Computed values

Formula & Space group & experiment & Theory & Remark & Magnetization M [μB per atom] \\
\hline
PtSi₂O₆ & P1̄, No. 2 & - & r²SCAN+rVV10 & - & 0.00 \\
NaW₂O₆ & P4/mmm, No. 123 & - & r²SCAN & - & 0.00 \\
Fe3VO6 & Pna21 & - & r²SCAN+U+rVV10 & the magnetic order is undecided & 0.30 \\
NaTlCl2 & R-3m & - & r²SCAN & - & 0.00 \\
NbI₂ (niobium diiodide) & I4/mmm, No. 139 & - & r²SCAN+rVV10 & the magnetic order is undecided & 0.33 \\
Sr₂C₃ON₄(CO₃) & P1, No. 1 & - & r²SCAN & - & 0.00 \\
KMnI₃ & Pnma, No. 62 & - & r²SCAN+U & - & 0.00 \\
CrB-type YCo & - & YCo (amorphous): saturation moment per atom 0.3 μB (film, 4.2 K) & r²SCAN & - & 0.00 \\